crystal & system & theory & remark & result \\
\hline
amorphous SiO2 with 4.1 F per nm² & reaction Si* + F* + Hacac(g) → Si(acac)* + HF(g) at a top Si atom (originally bonded to 3 O and 1 F), 1.45 nm² cell & HSE06-D3(BJ)//r2SCAN+rVV10 & not checked against measurements; a state may be metastable; one patch of a glass that a learned potential made & reaction energy of the ligand's uptake 0.42 eV \\
N on O's site in amorphous In-Ga oxide (In:Ga = 2:1) & at an O site originally bonded to Ga at 1.81 Å, In at 2.14 Å, In at 2.28 Å & HISS & a learned potential made the glass; not checked against measurements, and a related check on crystals missed; a single hole may be bound too weakly; one site in one model & transition level below conduction band (+1/0) 1.54 eV; transition level below conduction band (0/-1) 0.62 eV; transition level above valence band (+1/0) 2.05 eV; transition level above valence band (0/-1) 2.97 eV \\